{"compound": "rhombohedral Bi (11-20) surface", "space_group": "#166", "system": "4.6 Å film", "observed": "Bi (phase not stated): mean surface energy = 0.55 J/m² (523 K)", "method": "MACE-MPA-0 (machine-learned potential)", "surface energy per unit area [J m⁻²]": 0.2}
{"compound": "Al₃P₂As (11-20) surface", "space_group": "#156", "system": "9.9 Å film", "method": "DFT (PBE)", "surface energy per unit area [J m⁻²]": 0.8}
{"compound": "CuPt₂Co (110) surface", "space_group": "#47", "system": "6.5 Å film", "method": "SevenNet-l3i5 (machine-learned potential)", "surface energy per unit area [J m⁻²]": 1.7}
{"compound": "beta-Si3N4", "space_group": "P63/m", "system": "(0001) surface, 7.3 Å film", "observed": "Si3N4 (phase not stated): mean surface energy = 1.8 J/m² (clean powder surface)", "method": "PET-MAD-S 1.6 (machine-learned potential)", "surface energy per unit area [J m⁻²]": 3.0}
{"compound": "SnGeO4", "space_group": "Cmmm", "system": "(100) surface, 12.9 Å film", "method": "DFT-LDA", "remark": "doubtful: it includes the strain energy of another functional's geometry", "surface energy per unit area [J m⁻²]": 1.5}
{"compound": "CaSrTe₂ (110) surface", "space_group": "#123", "system": "16.2 Å film", "method": "MACE-MPA-0 (machine-learned potential)", "surface energy per unit area [J m⁻²]": 0.3}
{"compound": "CdZnTe2", "space_group": "R3m", "system": "(11-20) surface, 6.6 Å film", "method": "PBEsol+D3(BJ)", "remark": "doubtful: it includes the strain energy of another functional's geometry", "surface energy per unit area [J m⁻²]": 0.6}
{"compound": "La2PtAu", "space_group": "Amm2", "system": "(010) surface, 3.9 Å film", "method": "PET-OMat-S (machine-learned potential)", "surface energy per unit area [J m⁻²]": 0.8}
{"compound": "CsCl-type KI (110) surface", "system": "6.1 Å film", "observed": "KI (Fm-3m): surface energy = 0.139 J/m² ((001) face, extrapolated to 0 K, cleavage or contact angle)", "method": "r2SCAN meta-GGA", "remark": "doubtful: it includes the strain energy of another functional's geometry", "surface energy per unit area [J m⁻²]": 0.1}
{"compound": "NbWCN", "space_group": "Cm", "system": "(010) surface, 8.7 Å film", "method": "DFT (PBE)", "remark": "doubtful: it includes the strain energy of another functional's geometry", "surface energy per unit area [J m⁻²]": 3.3}
{"compound": "Ga4AlP5", "space_group": "Imm2", "system": "(100) surface, 5.8 Å film", "method": "SevenNet-l3i5 (machine-learned potential)", "surface energy per unit area [J m⁻²]": 0.8}
{"compound": "SnAuNi₂ (110) surface", "space_group": "#225", "system": "4.3 Å film", "method": "DFT (PBEsol)", "surface energy per unit area [J m⁻²]": 1.3}
{"compound": "ScNbSi2", "space_group": "Pmn21", "system": "(100) surface, 5.5 Å film", "method": "DFT (PBE)", "surface energy per unit area [J m⁻²]": 1.7}
{"compound": "SiWO₄ (100) surface", "space_group": "#65", "system": "12.7 Å film", "method": "DFT (PBE)", "remark": "doubtful: it includes the strain energy of another functional's geometry", "surface energy per unit area [J m⁻²]": 1.1}
{"compound": "Fe", "space_group": "Fm-3m", "system": "(111) surface, 3.9 Å film", "observed": "Fe (phase not stated): mean surface energy = 2 J/m² (solid, at elevated temperature)", "method": "r2SCAN meta-GGA", "remark": "doubtful: it includes the strain energy of another functional's geometry", "surface energy per unit area [J m⁻²]": 2.8}
{"compound": "Al5P3As2", "space_group": "Imm2", "system": "(100) surface, 3.9 Å film", "method": "DFT (PBEsol)", "surface energy per unit area [J m⁻²]": 0.8}
{"compound": "SnPb₄Se₅ (100) surface", "space_group": "#139", "system": "4.3 Å film", "method": "PET-OMat-S (machine-learned potential)", "surface energy per unit area [J m⁻²]": 0.2}
{"compound": "SiC (11-20) surface", "space_group": "#166", "system": "7.7 Å film", "observed": "SiC (hexagonal, P63mc): mean surface energy = 3 J/m²", "method": "DFT (PBE)", "surface energy per unit area [J m⁻²]": 2.4}
{"compound": "CaB₆ (110) surface", "space_group": "#221", "system": "11.7 Å film", "method": "MACE-MPA-0 (machine-learned potential)", "surface energy per unit area [J m⁻²]": 2.5}
{"compound": "L21 AlRu₂Nb (110) surface", "system": "6.4 Å film", "method": "vdW-DF-cx", "remark": "doubtful: it includes the strain energy of another functional's geometry", "surface energy per unit area [J m⁻²]": 3.0}
{"compound": "CsCl-type RuSi (110) surface", "space_group": "#221", "system": "4.2 Å film", "method": "PET-OMat-S (machine-learned potential)", "surface energy per unit area [J m⁻²]": 1.8}
{"compound": "FeSbAs (100) surface", "space_group": "#31", "system": "7.5 Å film", "method": "DFT (PBEsol)", "remark": "doubtful", "surface energy per unit area [J m⁻²]": 1.4}
{"compound": "In2GaAs3", "space_group": "Cc", "system": "(010) surface, 19.0 Å film", "method": "SevenNet-0+D3(BJ) (machine-learned potential)", "surface energy per unit area [J m⁻²]": 0.7}
{"compound": "La2YLuO6", "space_group": "Cm", "system": "(010) surface, 5.7 Å film", "method": "DFT (PBE)", "surface energy per unit area [J m⁻²]": 1.1}
{"compound": "Ti₃GaBe₂ (10-10) surface", "space_group": "#164", "system": "3.7 Å film", "method": "DFT (PBEsol)", "surface energy per unit area [J m⁻²]": 2.4}
{"compound": "PbMgCSe (11-20) surface", "space_group": "#160", "system": "5.9 Å film", "method": "DFT (PBEsol)", "remark": "doubtful: the cells may differ in a second way, such as a distortion that only some of them made, so their differences needn't come from the stated change", "surface energy per unit area [J m⁻²]": -0.5}
{"compound": "NaGe2N3", "space_group": "Cmc21", "system": "(110) surface, 10.1 Å film", "method": "DFT (PBE)", "surface energy per unit area [J m⁻²]": 1.0}
{"compound": "wurtzite InSb (10-10) surface", "system": "11.9 Å film", "method": "DFT (PBEsol)", "surface energy per unit area [J m⁻²]": 0.4}
{"compound": "SnInAu₂Sb₂ (11-20) surface", "space_group": "#160", "system": "7.3 Å film", "method": "DFT (PBE)", "surface energy per unit area [J m⁻²]": 0.3}
{"compound": "Ag4Al", "space_group": "R-3m", "system": "(10-11) surface, 5.0 Å film", "method": "EAM (force field)", "surface energy per unit area [J m⁻²]": 1.1}
{"compound": "ZrHfO₄ (010) surface", "space_group": "#59", "system": "8.9 Å film", "method": "DFT (PBE)", "remark": "doubtful: it includes the strain energy of another functional's geometry", "surface energy per unit area [J m⁻²]": 1.4}
{"compound": "CrMn3Te4", "space_group": "P-3m1", "system": "(10-10) surface, 7.1 Å film", "method": "DFT (PBEsol)", "remark": "not the ground state; doubtful", "surface energy per unit area [J m⁻²]": 0.6}